DFT results

LaRh₂Si₂ (I4/mmm), at the lattice parameters of URh₂Si₂ by DFT-HSE06 → calculated VBM–CBM gap 0.0 eV
Ni<sub>2</sub>CuSn (Pmmn) by DFT-r2SCAN → ΔE<sub>f</sub> -0.1 eV atom⁻¹
Zr4Ir4FeCoNi2Al4 (I-42m), +3% biaxial strain in the (001) plane by DFT-PBEsol → lattice strain perpendicular to the (001) planes -3.981 %
MoVPt<sub>2</sub>Se<sub>8</sub> (P2) by MS-B86bl → net spin moment 0.1 μ_B/atom
Ag8Sn3 (C2/m) by DFT-r2SCAN → N(E) within ~0.4 eV of E<sub>F</sub> 0.293 states/eV per atom, G<sub>Hill</sub> 16.87 GPa, Hill-averaged Young's modulus 47.46 GPa, Hill-averaged Poisson ratio 0.407, longitudinal sound velocity v<sub>l</sub> (polycrystalline) 3.344 km s⁻¹, transverse acoustic velocity v<sub>T</sub> in polycrystalline form 1.324 km s⁻¹
CuZnO<sub>2</sub> (I4<sub>1</sub>/amd) by DFT-PBEsol → net spin moment 0.1 μ_B/atom
W<sub>2</sub>Ru (Cmcm) by DFT-PBEsol → volume 15 Å³/atom
GeScGaTe4, sheet by DFT (LDA) (remark: doubtful) → work function 5.7 eV